Computed values

Crystal  System  Functional  Remark  Result
4-layer GaS with AbbA BccB CaaC AccA stacking  stacking listed bottom to top, anions in uppercase  HSE06 on r2SCAN+rVV10 geometries  not checked against measurements  ⟨φ⟩_2 − ⟨φ⟩_1 (layer averages of the electrostatic potential at the atoms, numbered from the lowest layer) 0.0 mV; ⟨φ⟩_3 − ⟨φ⟩_2 (layer averages of the electrostatic potential at the atoms, numbered from the lowest layer) -6.7 mV; ⟨φ⟩_4 − ⟨φ⟩_3 (layer averages of the electrostatic potential at the atoms, numbered from the lowest layer) -7.0 mV
WS₂, 6 layers, AbA/CaC/BcB/CaC/AbA/BcB stacking  stacking listed bottom to top, anions in uppercase  optB86b-vdW  not checked against measurements  ⟨φ⟩_2 − ⟨φ⟩_1 (layer averages of the electrostatic potential at the atoms, numbered from the lowest layer) 64.4 mV; ⟨φ⟩_3 − ⟨φ⟩_2 (layer averages of the electrostatic potential at the atoms, numbered from the lowest layer) 57.4 mV; ⟨φ⟩_4 − ⟨φ⟩_3 (layer averages of the electrostatic potential at the atoms, numbered from the lowest layer) -57.4 mV; ⟨φ⟩_5 − ⟨φ⟩_4 (layer averages of the electrostatic potential at the atoms, numbered from the lowest layer) -57.9 mV; ⟨φ⟩_6 − ⟨φ⟩_5 (layer averages of the electrostatic potential at the atoms, numbered from the lowest layer) -64.4 mV
a 4-layer stack of GaSe in AbbA BaaB AccA CaaC stacking  sites lettered from the bottom, anions in capitals  rev-vdW-DF2  not checked against measurements  ⟨φ⟩_2 − ⟨φ⟩_1 (layer averages of the electrostatic potential at the atoms, numbered from the lowest layer) 12.7 mV; ⟨φ⟩_3 − ⟨φ⟩_2 (layer averages of the electrostatic potential at the atoms, numbered from the lowest layer) -24.7 mV; ⟨φ⟩_4 − ⟨φ⟩_3 (layer averages of the electrostatic potential at the atoms, numbered from the lowest layer) -11.4 mV
few-layer WSe₂ (N = 6) with AbA BcB CaC BcB CaC BcB stacking  stacking listed bottom to top, anions in uppercase  optB86b-vdW  not checked against measurements  ⟨φ⟩_2 − ⟨φ⟩_1 (layer averages of the electrostatic potential at the atoms, numbered from the lowest layer) -41.0 mV; ⟨φ⟩_3 − ⟨φ⟩_2 (layer averages of the electrostatic potential at the atoms, numbered from the lowest layer) -49.0 mV; ⟨φ⟩_4 − ⟨φ⟩_3 (layer averages of the electrostatic potential at the atoms, numbered from the lowest layer) 47.7 mV; ⟨φ⟩_5 − ⟨φ⟩_4 (layer averages of the electrostatic potential at the atoms, numbered from the lowest layer) -47.8 mV; ⟨φ⟩_6 − ⟨φ⟩_5 (layer averages of the electrostatic potential at the atoms, numbered from the lowest layer) 39.2 mV